{"compound": "W", "space_group": "Im-3m, No. 229", "system": "ordered alloy with Ta on 1 of 16 W sites, charge-neutral W15Ta cell with Pm-3m symmetry, uniaxial tensile loading along [100], all other stress components relaxed to zero", "method": "GGA-PBEsol", "true stress at 15% elongation [GPa]": 30.2, "true stress at 17.5% elongation [GPa]": 29.9, "true stress at 20% elongation [GPa]": 26.8}
{"compound": "beryllium selenide (BeSe)", "space_group": "F-43m, No. 216", "system": "tensile axis ∥ [110], all other σij = 0", "method": "RPBE", "true stress at 30% elongation [GPa]": 13.7}
{"compound": "yttrium oxide (Y2O3)", "space_group": "Ia-3, No. 206", "system": "bixbyite structure, uniaxial tension along [100], other stresses relaxed", "method": "RPBE", "true stress at 1% elongation [GPa]": 1.42, "true stress at 2.5% elongation [GPa]": 3.66, "true stress at 5% elongation [GPa]": 7.67, "true stress at 7.5% elongation [GPa]": 11.9, "true stress at 10% elongation [GPa]": 16.3, "true stress at 12.5% elongation [GPa]": 20.7}
{"compound": "Cu", "space_group": "Fm-3m, No. 225", "system": "ordered alloy with Pd on 1 of 16 Cu sites, charge-neutral Cu15Pd supercell (Im-3m) under uniaxial tensile stress along [110]", "method": "GGA-PBEsol", "true stress at 1% elongation [GPa]": 1.49, "true stress at 2.5% elongation [GPa]": 3.26, "true stress at 5% elongation [GPa]": 5.02, "true stress at 6.2% elongation [GPa]": 5.42, "true stress at 7.5% elongation [GPa]": 5.57, "true stress at 8.8% elongation [GPa]": 5.43}
{"compound": "Mo", "space_group": "Im-3m, No. 229", "system": "ordered alloy with Cd on 1 of 16 Mo sites, charge-neutral Mo15Cd cell with Pm-3m symmetry, uniaxial tensile loading along [100], all other stress components relaxed to zero", "method": "RPBE", "true stress at 12.5% elongation [GPa]": 19.9, "true stress at 13.8% elongation [GPa]": 19.3, "true stress at 15% elongation [GPa]": 18.8}
{"compound": "Cu-Zn compound CuZn", "space_group": "Pm-3m, No. 221", "system": "tensile axis ∥ [111], all other σij = 0", "method": "RPBE", "remark": "past the first instability in r2SCAN", "true stress at 5% elongation [GPa]": 6.92, "true stress at 7.5% elongation [GPa]": 9.04, "true stress at 10% elongation [GPa]": 10.2, "true stress at 12.5% elongation [GPa]": 11.5, "true stress at 15% elongation [GPa]": 11.9, "true stress at 17.5% elongation [GPa]": 12.1}
{"compound": "platinum cobalt oxide (PtCoO2)", "space_group": "R-3m, No. 166", "system": "delafossite, uniaxial stress state, pulled along [10-10], other stress components fully relaxed", "method": "GGA-PBEsol", "true stress at 1% elongation [GPa]": 2.83, "true stress at 2.5% elongation [GPa]": 6.83, "true stress at 5% elongation [GPa]": 13.1, "true stress at 7.5% elongation [GPa]": 19.0, "true stress at 10% elongation [GPa]": 24.5, "true stress at 12.5% elongation [GPa]": 28.8}
{"compound": "Ru", "space_group": "P6_3/mmc, No. 194", "system": "ordered alloy with Pb on 1 of 16 Ru sites, neutral Ru15Pb supercell, space group P-6m2, uniaxial tension along [0001], all other stress components relaxed", "method": "GGA-PBEsol", "true stress at 15% elongation [GPa]": 31.2, "true stress at 17.5% elongation [GPa]": 30.0}
{"compound": "Ge", "space_group": "P63/mmc", "system": "hexagonal-diamond structure, in tension along [0001], other stresses relaxed", "method": "RPBE", "true stress at 1% elongation [GPa]": 1.28, "true stress at 2.5% elongation [GPa]": 3.06, "true stress at 5% elongation [GPa]": 5.65, "true stress at 7.5% elongation [GPa]": 7.79, "true stress at 10% elongation [GPa]": 9.44, "true stress at 12.5% elongation [GPa]": 10.5}
{"compound": "NbN", "space_group": "Fm-3m", "system": "under a constant hydrostatic pressure of 4 GPa, in tension along [111], other stresses relaxed, stress and strain counted from the hydrostatic state", "method": "GGA-PBEsol", "remark": "in r2SCAN the structure is unstable, or nearly so, even before it's strained", "true stress at 42.5% elongation [GPa]": 101.6, "true stress at 45% elongation [GPa]": 104.4, "true stress at 47.5% elongation [GPa]": 106.1, "true stress at 50% elongation [GPa]": 107.1, "true stress at 52.5% elongation [GPa]": 107.4, "true stress at 55% elongation [GPa]": 107.0}
{"compound": "zirconium oxide (ZrO2)", "space_group": "Pca2_1, No. 29", "system": "polar orthorhombic, axes b < c < a, uniaxial tension along [010], other stresses relaxed", "method": "RPBE", "true stress at 1% elongation [GPa]": 2.91, "true stress at 2.5% elongation [GPa]": 7.36, "true stress at 5% elongation [GPa]": 14.7, "true stress at 7.5% elongation [GPa]": 21.8, "true stress at 8.8% elongation [GPa]": 24.9, "true stress at 10% elongation [GPa]": 27.8}
{"compound": "SiC", "space_group": "F-43m, No. 216", "system": "tensile axis ∥ [211], all other σij = 0", "method": "r²SCAN", "true stress at 1% elongation [GPa]": 4.83, "true stress at 2.5% elongation [GPa]": 11.9, "true stress at 5% elongation [GPa]": 22.7, "true stress at 7.5% elongation [GPa]": 32.3, "true stress at 10% elongation [GPa]": 40.3, "true stress at 12.5% elongation [GPa]": 46.6}